First-principles data

HISS run on a Ga dangling bond (backed by three N) with added OH near the interface of SiO2 on the polar faces of GaN, 0.6 Å into the GaN from interface 1, the Ga face, (0001), of GaN against SiO2 (remark: one site in one model; a metastable level in HSE06; a lower structure may be missing; the passivant also bonds to other atoms; its depth differs with its charge; the same calculation in HSE06 missed its lab check) finished: Fermi level position above the GaN VBM where the stable charge state changes between +2 and +1 = 0.22 eV